First-principles data

Calculations on Si-doped m-HfO₂ (P21/c), 3.12 cat% Si (relaxed lattice parameters and positions (zero stress), one Hf₃₁SiO₆₄ SQS, no configurational averaging) with r²SCAN+rVV10 yield an effective coordination number of Si of 4.9, a d_mean(Si), bond length of 1.792 Å, an effective coordination number of Hf of 6.6, a d_mean(Hf), bond length of 2.120 Å, an effective coordination number of O of 3.3 and a d_mean(O), bond length of 2.104 Å. Calculations on tetragonal (P42/nmc) ZrO2 with Si on 6.25% of the cation sites (clamped to the polar phase's (111) plane at +1% biaxial strain, in its own lowest orientation, one quasi-random Zr30Si2O64 cell) with r²SCAN+rVV10 (remark: the tetragonal cell is distorted, and is tetragonal only on average) yield an effective coordination number of Si of 4.0, a d_mean(Si), bond length of 1.672 Å, an effective coordination number of Zr of 6.4, a d_mean(Zr), bond length of 2.136 Å, an effective coordination number of O of 2.9 and a d_mean(O), bond length of 2.075 Å.